First-principles data

compound; symmetry; functional; result
orthorhombic Sc2TiCo3; Cmmm; DFT (r2SCAN); "mean Bader charge (Sc) 1.43 e; mean Bader charge (Ti) 1.29 e; mean Bader charge (Co) -1.39 e"
ScMn4Si2; P42/mnm; DFT (r2SCAN); "mean Bader charge (Sc) 1.60 e; mean Bader charge (Mn) 0.16 e; mean Bader charge (Si) -1.11 e"
triclinic TiCl3; P-1; r²SCAN+U+rVV10; "mean Bader charge (Ti) 1.92 e; mean Bader charge (Cl) -0.64 e"
rhombohedral RbLi2CeI6; R3; r²SCAN+U; "mean Bader charge (Rb) 0.84 e; mean Bader charge (Li) 0.92 e; mean Bader charge (Ce) 1.88 e; mean Bader charge (I) -0.76 e"
rhombohedral Cs4BaSn3Se9; R3; r²SCAN+rVV10; "mean Bader charge (Cs) 0.80 e; mean Bader charge (Ba) 1.47 e; mean Bader charge (Sn) 1.25 e; mean Bader charge (Se) -0.94 e"
Y2Ru2Zn; C2/c; DFT (r2SCAN); "mean Bader charge (Y) 1.57 e; mean Bader charge (Ru) -1.40 e; mean Bader charge (Zn) -0.33 e"
SrNiGe; C2/m; DFT (r2SCAN); "mean Bader charge (Sr) 1.37 e; mean Bader charge (Ni) -0.54 e; mean Bader charge (Ge) -0.82 e"
YSb4Te7; P-3m1; r²SCAN+rVV10; "mean Bader charge (Y) 1.78 e; mean Bader charge (Sb) 0.55 e; mean Bader charge (Te) -0.57 e"
β-VO(PO4); -; DFT (r2SCAN); "mean Bader charge (V) 2.38 e; mean Bader charge (P) 3.90 e; mean Bader charge (O) -1.26 e"
monoclinic Ba2Fe2As2N; C2/m; DFT (r2SCAN); "mean Bader charge (Ba) 1.33 e; mean Bader charge (Fe) 0.74 e; mean Bader charge (As) -1.31 e; mean Bader charge (N) -1.52 e"
rhombohedral TlNiAsO4; R-3; r²SCAN+U; "mean Bader charge (Tl) 0.80 e; mean Bader charge (Ni) 1.39 e; mean Bader charge (As) 2.77 e; mean Bader charge (O) -1.24 e"
rhombohedral InAlAs2; R3m; r²SCAN+rVV10; "mean Bader charge (In) 0.83 e; mean Bader charge (Al) 2.04 e; mean Bader charge (As) -1.44 e"
triclinic C32H16Cl2N8Sn; P-1; r²SCAN+rVV10; "mean Bader charge (Sn) 2.39 e; mean Bader charge (C) 0.27 e; mean Bader charge (N) -1.35 e; mean Bader charge (H) 0.07 e; mean Bader charge (Cl) -0.68 e"
orthorhombic Cu2GeTeS2; Imm2; DFT (r2SCAN); "mean Bader charge (Cu) 0.48 e; mean Bader charge (Ge) 0.90 e; mean Bader charge (Te) -0.23 e; mean Bader charge (S) -0.81 e"
monoclinic Cs3LaAc2S6; C2/m; r²SCAN+rVV10; "mean Bader charge (Cs) 0.79 e; mean Bader charge (La) 1.94 e; mean Bader charge (Ac) 2.07 e; mean Bader charge (S) -1.41 e"
TlCdBr3; Pnma; r²SCAN+rVV10; "mean Bader charge (Tl) 0.71 e; mean Bader charge (Cd) 1.08 e; mean Bader charge (Br) -0.60 e"